Calculated properties

Q: What does r²SCAN+rVV10 give for monoclinic Sc2SiTe5 (P2/m)?
A: The density is 5.06 g cm⁻³, the energy relative to competing phases is 48 meV atom⁻¹ and the cohesive energy of the solid is 4.13 eV atom⁻¹.

Q: What does r²SCAN give for monoclinic AsSe2 (P21)?
A: The formation enthalpy is -0.09 eV atom⁻¹.

Task: estimate the r²SCAN+U result for hexagonal Cr2NbO6 (P63/mcm).
Answer: formation enthalpy -2.19 eV atom⁻¹

Q: What does r²SCAN+rVV10 give for triclinic TiGeMoS4 (P-1)?
A: The formation enthalpy is -0.99 eV atom⁻¹.

Q: What does r²SCAN+U give for FeScTaO5 (Cc)?
A: The maximum local magnetic moment is 3.41 Bohr magnetons, the saturation magnetisation μ_0M_s is 0.00 T and the min(E_non-FM) − EFM is -17 meV per magnetic atom.

Q: What does diffusion Monte Carlo on cohesion (with LDA's fixed nodes) give for cubic SiI4 (Pa-3)?
A: The cohesive energy E_coh from diffusion quantum Monte Carlo is 2.43 eV atom⁻¹.
As measured, it has a cohesive energy of 2.18 eV per atom (heats of formation).

Q: What does r²SCAN give for orthorhombic AcPdO3 (Pnma)?
A: The net magnetization is 0.00 μB/atom.

Task: estimate the r²SCAN result for orthorhombic SrCd2O3 (Immm).
Answer: density 6.99 g cm⁻³, energy relative to competing phases 12 meV atom⁻¹ and cohesive energy of the solid 3.90 eV atom⁻¹

Q: What does r²SCAN give for cubic Mn2Si (Fm-3m)?
A: The density is 4.63 g cm⁻³, the energy relative to competing phases is 214 meV atom⁻¹ and the cohesive energy of the solid is 3.84 eV atom⁻¹.
In experiments on Mn2Si (phase not stated), the density is 6.2 g/cm³ (288 K).

Task: estimate the r²SCAN+rVV10 result for Ag2InSbO6 (C2/c).
Answer: density 7.12 g cm⁻³, energy relative to competing phases 78 meV atom⁻¹, cohesive energy of the solid 3.96 eV atom⁻¹ and total density of states (TDOS) at EF 0.35 per eV per atom

Q: What does r²SCAN+DMFT at 600 K give for monoclinic Mo2Si2O7 (C2/m) (double counting: following, bands: r2scan, kelvin: 600)?
A: The share of the density of states projected onto magnetic ions at the poorer gap edge in dynamical mean-field theory (0 if there is no gap or a wide band sets it) is 84 %.

Task: estimate the r²SCAN+rVV10 result for tetragonal Zn3SnGe2Sb2Te2 (I-4m2).
Answer: net magnetization 0.00 μB/atom

Task: estimate the r²SCAN result for the (110) surface of Na2MgIn7 (P-4m2).
Answer: WF 3.62 eV

Q: What does r²SCAN give for orthorhombic SrMgF4 (Cmc21)?
A: The bulk modulus B is 74 GPa.

Task: estimate the r²SCAN result for monoclinic Ba3IrO6 (P21/c).
Answer: formation enthalpy -2.23 eV atom⁻¹

Task: estimate the r²SCAN+rVV10 result for cubic YAu3S3 (Im-3).
Answer: formation enthalpy -0.82 eV atom⁻¹

Task: estimate the r²SCAN+U+rVV10 result for hexagonal CuFeRh2O5 (P-6m2).
Answer: bulk modulus B 207 GPa

Task: estimate the r²SCAN result for trigonal Cu5GaO4 (P-3m1) (without spin polarization).
Answer: volume per atom 11.7 Å³ per atom

Task: estimate the HSE06 result for monoclinic TcAs4 (C2/c).
Answer: exothermicity of the O2 uptake reaction 3.93 eV per molecule and O2 mass uptake (step 1) 6.0 %

Task: estimate the r²SCAN result for tetragonal Ca3Y2Sb4 (I4/mmm).
Answer: volume per atom 34.2 Å³ per atom

Task: estimate the r²SCAN result for tetragonal TiNb2Mn4Zn (P4/mmm).
Answer: formation enthalpy -0.04 eV atom⁻¹

Task: estimate the r²SCAN+U+rVV10 result for monoclinic Ti2SnO4 (P21/c).
Answer: net magnetization 0.00 μB/atom

Task: estimate the r²SCAN result for cubic Pu5AgHg2 (Pn-3m).
Answer: volume per atom 24.9 Å³ per atom

Task: estimate the r²SCAN result for MgCdZnO3 (P61).
Answer: calculated bandgap energy 1.66 eV